Computed values

Formula  Symmetry  Case  Functional  Remark  Theoretical E_gap [eV]
Pm2InTe  Cmcm, orthorhombic  -  HSE06  4f levels left out  0.00
ordered Mg2Zr0.5Ti2.5O8  P1, triclinic  NSP calculation  r²SCANh  -  4.27
Ba3Te4O11  P-1, triclinic  -  G0W0 with spin-orbit coupling  -  5.16
BiIn2AsS6  P2_1, monoclinic  -  r²SCAN+rVV10  -  1.21